{"formula": "rhombohedral-stacked MoS2 bilayer in the AbA BcB configuration", "case": "-4% equibiaxial strain, bottom-up stacking notation, uppercase anions", "xc": "HSE06 on r2SCAN+rVV10 geometries", "remark": "not checked against measurements", "K-point splitting of the top two valence bands [meV]": 41, "V_top − V_bottom (mean electrostatic potential at each layer's atoms) [mV]": -36.3}